First-principles data

[SevenNet-l3i5 (machine-learned potential)] Cs3K2NaAs2 [#12]: Hill shear modulus = 5.02 GPa, modulus of elasticity (Hill average) = 13.60 GPa, max. Γ phonon freq. (computed cell) = 233.4 cm^-1, Voigt-Reuss-Hill Poisson ratio ν_VRH = 0.356, polycrystalline longitudinal elastic wave velocity vl = 2.819 km s⁻¹, vt (polycrystal) = 1.333 km s⁻¹
[MACE-MPA-0 (machine-learned potential)] Ba6Sr8Ni [R-3]: Hill shear modulus = 7.00 GPa, modulus of elasticity (Hill average) = 17.69 GPa, C11 = 22.68 GPa, C12 = 7.76 GPa, C13 = 6.86 GPa, C33 = 24.20 GPa
[r²SCAN] Cr4Al5 [I4/mmm] (remark: doubtful): Hill shear modulus = 76.14 GPa, modulus of elasticity (Hill average) = 172.2 GPa, C11 = 186.7 GPa, C12 = -23.75 GPa, C13 = 54.14 GPa, C33 = 169.8 GPa
[PET-MAD-S 1.6 (machine-learned potential)] Ba2TaS2Se2 [I4/mmm]: Hill shear modulus = 30.32 GPa, modulus of elasticity (Hill average) = 77.49 GPa, C11 = 127.1 GPa, C12 = 36.56 GPa, C13 = 27.67 GPa, C33 = 93.12 GPa
[PET-OMat-S (machine-learned potential)] LaCe2Sn3Bi6 [C2/m]: Hill shear modulus = 15.62 GPa, modulus of elasticity (Hill average) = 42.69 GPa, max. Γ phonon freq. (computed cell) = 114.6 cm^-1, alloy formation enthalpy from the P4/mmm parent compounds LaSnBi2 and CeSnBi2 = 0.345 meV atom⁻¹, Voigt-Reuss-Hill Poisson ratio ν_VRH = 0.367, polycrystalline longitudinal elastic wave velocity vl = 2.793 km s⁻¹
[PET-OMat-S (machine-learned potential)] LaRuIrB2 [#119]: Hill shear modulus = 72.11 GPa, modulus of elasticity (Hill average) = 181.7 GPa, C11 = 296.1 GPa, C12 = 104.3 GPa, C13 = 45.45 GPa, C33 = 193.3 GPa
[PBEsol] ordered Cd0.6Zn0.4Se [#8]: Hill shear modulus = 19.56 GPa, modulus of elasticity (Hill average) = 52.62 GPa, Voigt-Reuss-Hill Poisson ratio ν_VRH = 0.345, polycrystalline longitudinal elastic wave velocity vl = 3.845 km s⁻¹, vt (polycrystal) = 1.871 km s⁻¹, Debye temperature from elastic constants = 212.3 K
[PET-OMat-S (machine-learned potential)] CoMg4Zn4 [#174]: Hill shear modulus = 10.35 GPa, modulus of elasticity (Hill average) = 29.03 GPa, max. Γ phonon freq. (computed cell) = 294.5 cm^-1, Voigt-Reuss-Hill Poisson ratio ν_VRH = 0.403
[PET-OMat-S (machine-learned potential)] Sc2Zn [#139]: Hill shear modulus = 33.44 GPa, modulus of elasticity (Hill average) = 84.82 GPa, C11 = 92.19 GPa, C12 = 42.62 GPa, C13 = 48.87 GPa, C33 = 83.83 GPa
[PET-OMAD-S+D3(BJ) (machine-learned potential)] HfPt2S6 [#148] (remark: doubtful: it relaxed to a cell whose proportions differ from the given one's by over 8%): Hill shear modulus = 25.33 GPa, modulus of elasticity (Hill average) = 65.31 GPa, C11 = 128.7 GPa, C12 = 53.32 GPa, C13 = 36.40 GPa, C33 = 42.61 GPa
[BEEF-vdW] Ba2AuO2I [#166]: Hill shear modulus = 13.23 GPa, modulus of elasticity (Hill average) = 35.26 GPa, C11 = 57.68 GPa, C12 = 29.23 GPa, C13 = 21.14 GPa
[MACE-MPA-0 (machine-learned potential)] IrRh2Co4Ni [#139]: Hill shear modulus = 127.6 GPa, modulus of elasticity (Hill average) = 324.1 GPa, C11 = 427.8 GPa, C12 = 95.97 GPa, C13 = 176.5 GPa, C33 = 355.6 GPa
[MACE-MPA-0 (machine-learned potential)] BaSrZnSeO6 [F-43m]: Hill shear modulus = 57.74 GPa, modulus of elasticity (Hill average) = 149.2 GPa, max. Γ phonon freq. (computed cell) = 599.6 cm^-1, Voigt-Reuss-Hill Poisson ratio ν_VRH = 0.292, polycrystalline longitudinal elastic wave velocity vl = 5.703 km s⁻¹, vt (polycrystal) = 3.091 km s⁻¹
[PET-MAD-S 1.6 (machine-learned potential)] SrIrRh2Ga4 [R-3m]: Hill shear modulus = 48.06 GPa, modulus of elasticity (Hill average) = 124.4 GPa, C11 = 202.7 GPa, C12 = 87.17 GPa, C13 = 60.18 GPa, C33 = 123.1 GPa
[PET-MAD-S 1.6 (machine-learned potential)] BaSbAs [P21/m]: Hill shear modulus = 20.02 GPa, modulus of elasticity (Hill average) = 50.42 GPa, Voigt-Reuss-Hill Poisson ratio ν_VRH = 0.259, polycrystalline longitudinal elastic wave velocity vl = 3.301 km s⁻¹, vt (polycrystal) = 1.882 km s⁻¹, Debye temperature from elastic constants = 194.7 K
[PET-OMAD-S (machine-learned potential)] La8Bi2As3PTe2 [#12]: Hill shear modulus = 20.66 GPa, modulus of elasticity (Hill average) = 55.69 GPa, max. Γ phonon freq. (computed cell) = 209.0 cm^-1, alloy formation enthalpy from the P2/m parent compounds La4BiAs2Te and La4BiP2Te = 0.693 meV atom⁻¹, Voigt-Reuss-Hill Poisson ratio ν_VRH = 0.348, polycrystalline longitudinal elastic wave velocity vl = 3.614 km s⁻¹
[MACE-MPA-0 (machine-learned potential)] Al4GaB5P8As2 [#8]: Hill shear modulus = 36.84 GPa, modulus of elasticity (Hill average) = 97.54 GPa, max. Γ phonon freq. (computed cell) = 500.2 cm^-1, alloy formation enthalpy from the R3m parent compounds Al2Ga3P4As and Al2B3P4As = 67.90 meV atom⁻¹, Voigt-Reuss-Hill Poisson ratio ν_VRH = 0.324, hardness (Vickers, empirical estimate) = 5.563 GPa
[PBEsol] Cs2LiCrBr6 [#164]: Hill shear modulus = 6.35 GPa, modulus of elasticity (Hill average) = 16.31 GPa, C11 = 27.27 GPa, C12 = 8.59 GPa, C13 = 2.78 GPa, C33 = 30.61 GPa
[rev-vdW-DF2] AlSeCl [P3m1]: Hill shear modulus = 13.34 GPa, modulus of elasticity (Hill average) = 33.79 GPa, C11 = 72.62 GPa, C12 = 21.46 GPa, C13 = 6.04 GPa, C33 = 30.09 GPa
[PET-MAD-S 1.6 (machine-learned potential)] Ti2Ta4Nb [P-1]: Hill shear modulus = 28.83 GPa, modulus of elasticity (Hill average) = 80.44 GPa, Voigt-Reuss-Hill Poisson ratio ν_VRH = 0.395, polycrystalline longitudinal elastic wave velocity vl = 3.704 km s⁻¹, vt (polycrystal) = 1.543 km s⁻¹, Debye temperature from elastic constants = 198.8 K
[PET-OMat-S (machine-learned potential)] Pt3Ni7 [#25]: Hill shear modulus = 79.75 GPa, modulus of elasticity (Hill average) = 212.3 GPa, Voigt-Reuss-Hill Poisson ratio ν_VRH = 0.331, polycrystalline longitudinal elastic wave velocity vl = 4.868 km s⁻¹, vt (polycrystal) = 2.444 km s⁻¹, Debye temperature from elastic constants = 352.7 K
[r²SCAN+rVV10] MnPtSe4 [#10]: Hill shear modulus = 18.57 GPa, modulus of elasticity (Hill average) = 47.21 GPa, maximum atom-resolved spin moment = 3.477 Bohr magnetons, Voigt-Reuss-Hill Poisson ratio ν_VRH = 0.271
[MACE-MPA-0 (machine-learned potential)] Ag2ZnCoTeO6 [#5]: Hill shear modulus = 21.37 GPa, modulus of elasticity (Hill average) = 58.10 GPa, max. Γ phonon freq. (computed cell) = 606.4 cm^-1, alloy formation enthalpy from the C2/m parent compounds Ag2Zn2TeO6 and Ag2Co2TeO6 = 8.094 meV atom⁻¹, Voigt-Reuss-Hill Poisson ratio ν_VRH = 0.359, polycrystalline longitudinal elastic wave velocity vl = 4.107 km s⁻¹
[SevenNet-l3i5 (machine-learned potential)] HfCoSi [P4/nmm]: Hill shear modulus = 61.02 GPa, modulus of elasticity (Hill average) = 165.5 GPa, C11 = 254.8 GPa, C12 = 156.2 GPa, C13 = 158.1 GPa, C33 = 270.8 GPa
[MACE-MPA-0+D3(BJ) (machine-learned potential)] Ga4Se3S [C2/m]: Hill shear modulus = 22.33 GPa, modulus of elasticity (Hill average) = 56.30 GPa, Voigt-Reuss-Hill Poisson ratio ν_VRH = 0.261
[HSE06+D3] Sb2H8IBr [#99] (remark: doubtful: the differences between the cells may be largely numerical noise or rounding): Hill shear modulus = 7.78 GPa, modulus of elasticity (Hill average) = 20.27 GPa
[PET-OMat-S (machine-learned potential)] Sc3GeS2 [#164]: Hill shear modulus = 42.26 GPa, modulus of elasticity (Hill average) = 108.3 GPa, C11 = 124.4 GPa, C12 = 50.42 GPa, C13 = 65.42 GPa, C33 = 135.4 GPa
[MACE-MPA-0 (machine-learned potential)] Fe4NiAl5 [#123]: Hill shear modulus = 93.54 GPa, modulus of elasticity (Hill average) = 233.1 GPa, C11 = 222.2 GPa, C12 = 124.8 GPa, C13 = 114.9 GPa, C33 = 224.0 GPa
[MACE-MPA-0 (machine-learned potential)] Ir2NiRu5Cu4 [#8]: Hill shear modulus = 108.0 GPa, modulus of elasticity (Hill average) = 280.1 GPa, max. Γ phonon freq. (computed cell) = 217.0 cm^-1, alloy formation enthalpy from the P-3m1 parent compounds IrNi3Cu2 and IrRu3Cu2 = 13.96 meV atom⁻¹, Voigt-Reuss-Hill Poisson ratio ν_VRH = 0.297, polycrystalline longitudinal elastic wave velocity vl = 5.470 km s⁻¹
[PET-MAD-S 1.6 (machine-learned potential)] Sr5N2SeS [#8]: Hill shear modulus = 26.41 GPa, modulus of elasticity (Hill average) = 67.22 GPa, max. Γ phonon freq. (computed cell) = 369.8 cm^-1, alloy formation enthalpy from the C2/m parent compounds Sr5N2S2 and Sr5N2Se2 = 2.701 meV atom⁻¹, Voigt-Reuss-Hill Poisson ratio ν_VRH = 0.272, polycrystalline longitudinal elastic wave velocity vl = 4.529 km s⁻¹
[MACE-MPA-0 (machine-learned potential)] ScTiGe4 [#38]: Hill shear modulus = 70.47 GPa, modulus of elasticity (Hill average) = 166.7 GPa, Voigt-Reuss-Hill Poisson ratio ν_VRH = 0.183, polycrystalline longitudinal elastic wave velocity vl = 5.434 km s⁻¹, vt (polycrystal) = 3.385 km s⁻¹, Debye temperature from elastic constants = 429.8 K
[MACE-MPA-0 (machine-learned potential)] Ba3Sr3SnGeO2 [#166]: Hill shear modulus = 30.12 GPa, modulus of elasticity (Hill average) = 73.88 GPa, C11 = 84.44 GPa, C12 = 24.35 GPa, C13 = 24.36 GPa, C33 = 90.13 GPa